Simulation summary

[r²SCAN with spin–orbit coupling] RbTlCdBr4 in P2_1/m: hole-band spin splitting = 0.00 meV, k-linear spin-splitting coefficient of the valence band = 0.00 eV Å, spin splitting of the conduction band = 0.00 meV, conduction-band spin-splitting constant α = 0.00 eV Å
[r²SCAN with spin–orbit coupling] Sr2Mg(BO3)2 in C2/m: hole-band spin splitting = 0.00 meV, k-linear spin-splitting coefficient of the valence band = 0.00 eV Å, spin splitting of the conduction band = 0.00 meV, conduction-band spin-splitting constant α = 0.00 eV Å